Computed values

Task: estimate the LDA result for Cs2HgTe (Fm-3m).
Answer: computed band gap E<sub>g</sub> 1.65 eV